DFT results

Q: What does DFT (r2SCAN) give for the (11-20) face of rhombohedral Cs3K2AuAs2 (space group R-3m) (11.9-Å-thick slab)?
A: The surface energy γ is 0.32 J m-2.

Q: What does mBEEF give for the (100) surface of AgZnVO4 (space group I-4) (12.6 Å film) (remark: doubtful: it includes the strain energy of another functional's geometry)?
A: The surface energy γ is 0.48 J m-2.

Task: estimate the DFT (PBEsol) result for the (11-20) face of rhombohedral Zr6InC (space group R-3) (4.3-Å-thick slab).
Answer: surface energy γ 1.74 J m-2

Task: estimate the PET-OMAD-S (machine-learned potential) result for the (100) surface of CaTi2WO8 (space group C2/m) (7.0 Å film).
Answer: surface energy γ 0.34 J m-2

Q: What does DFT (LDA) give for the (11-20) surface of KCuTe (space group P-6m2) (6.6 Å film) (remark: doubtful: it includes the strain energy of another functional's geometry)?
A: The surface energy γ is 0.44 J m-2.

Q: What does hybrid DFT (HSE06) give for the (001) face of tetragonal Pt2Ag3 (space group I4/mmm) (10.3-Å-thick slab) (remark: doubtful: it includes the strain energy of another functional's geometry)?
A: The surface energy γ is 0.89 J m-2.

Q: What does DFT (r2SCAN) give for the (010) face of monoclinic InAl3AsSb3 (space group Cm) (4.3-Å-thick slab)?
A: The surface energy γ is 0.47 J m-2.

Q: What does SG4 give for the (010) face of monoclinic CaLa2ZrO6 (space group P2_1/c) (9.0-Å-thick slab) (remark: doubtful: it includes the strain energy of another functional's geometry)?
A: The surface energy γ is 0.97 J m-2.

Task: estimate the r²SCAN+D3(BJ)-ATM result for the (001) surface of RuGa2 (space group Fddd) (13.0 Å film).
Answer: surface energy γ 2.03 J m-2

Task: estimate the hybrid DFT (HSE06) result for the (110) face of tetragonal Ru4Ir4Ni (space group I4/mmm) (11.3-Å-thick slab) (remark: doubtful: it includes the strain energy of another functional's geometry).
Answer: surface energy γ 3.69 J m-2

Q: What does r²SCAN+rVV10 give for the (10-11) face of rhombohedral Ni2AuSn4 (space group R-3m) (7.2-Å-thick slab)?
A: The surface energy γ is 1.02 J m-2.

Q: What does hybrid DFT (HSE06) give for the (001) face of tetragonal W3Cr2 (space group P4/mmm) (7.6-Å-thick slab) (remark: doubtful: it includes the strain energy of another functional's geometry)?
A: The surface energy γ is 4.48 J m-2.